First-principles data

Calculations on a Ti vacancy defect (VTi) in tetragonal SrMg3TiN4 (I4_1/a) with r2SCAN with HSE06 band edges yield a (2-/-) CTL above the VBM of 1.82 eV, a (2-/-) CTL below the CBM of 1.78 eV, a (4-/3-) CTL above the VBM of 2.38 eV and a (4-/3-) CTL below the CBM of 1.21 eV.
Calculations on Cu on Zn's site in stannite Cu2ZnSiTe4 (I-42m) with DD-RSH-CAM yield a (-/0) CTL above the VBM of 0.04 eV and a (-/0) CTL below the CBM of 1.34 eV.
Calculations on antisite Te on the Zn sublattice (TeZn) in monoclinic Zn3TeSe2 (Cc) (site 4a at 0.03 0.41 0.02) with r2SCAN+rVV10 with HSE06 band edges yield a (2-/-) CTL above the VBM of 1.92 eV and a (2-/-) CTL below the CBM of 0.36 eV.
With r2SCAN with HSE06 band edges, we obtain for F on O's site in inverse spinel Zn2SnO4 (Imma) (site 8h at 0 0.02 0.23) a (0/+) CTL above the VBM of 2.79 eV and a (0/+) CTL below the CBM of 0.03 eV.
With HSE06 hybrid DFT, we obtain for an Al-on-Mg substitution (AlMg) in orthorhombic ordered Mg0.5Zn0.5S (Pmc2_1) a (0/+) CTL above the VBM of 3.82 eV and a (0/+) CTL below the CBM of 0.06 eV.
With r2SCAN+rVV10 with HSE06 band edges, we obtain for a Te-on-As substitution (TeAs) in monoclinic Ba3As14 (P2_1/c) (site 4e at 0.39 0.56 0.82) a (0/+) CTL above the VBM of 1.12 eV, a (0/+) CTL below the CBM of 0.64 eV, a (-/0) CTL above the VBM of 1.30 eV and a (-/0) CTL below the CBM of 0.46 eV.
Calculations on a P-on-Si substitution (PSi) in triclinic Ru3Al2Si3 (P-1) (site 2i at 0.46 0.58 0.65) with r2SCAN with HSE06 band edges (remark: further charges may be stable) yield a (0/+) CTL above the VBM of 0.60 eV and a (0/+) CTL below the CBM of 0.00 eV.
Calculations on a Te vacancy defect (VTe) in trigonal Na14Mg2Te9 (P-3) (site 1a at 0 0 0) with DD-RSH-CAM (remark: further charges may be stable) yield a (+/2+) CTL above the VBM of 2.29 eV, a (+/2+) CTL below the CBM of 1.73 eV, a (0/+) CTL above the VBM of 2.84 eV and a (0/+) CTL below the CBM of 1.19 eV.
With r2SCAN meta-GGA, we obtain for a Mg-on-In substitution neighboring an In vacancy defect (MgIn–VIn) in bixbyite In2O3 (Ia-3) (remark: Mg_In–v_In(+2) can rearrange into a lower defect; the host may rearrange around Mg_In–v_In(+2); the host may rearrange around Mg_In–v_In(+1)) a (+/2+) CTL above the VBM of -0.18 eV.
With HSE06 hybrid DFT, we obtain for H in an interstitial position (H_i) in Lu3Ga5O12 garnet a (-/+) CTL above the VBM of 4.43 eV and a (-/+) CTL below the CBM of 0.77 eV.
Calculations on a N-on-Te substitution (NTe) in tetragonal LiAlTe2 (I-42d) with HSE06 hybrid DFT (remark: further charges may be stable) yield a (-/0) CTL above the VBM of 0.32 eV and a (-/0) CTL below the CBM of 2.76 eV.
Calculations on an Ag-on-Cd substitution (AgCd) in monoclinic CdSO4·H2O (P2_1/c) with HSE06 hybrid DFT yield a (0/+) CTL above the VBM of 0.36 eV, a (0/+) CTL below the CBM of 5.26 eV, a (-/0) CTL above the VBM of 2.08 eV and a (-/0) CTL below the CBM of 3.54 eV.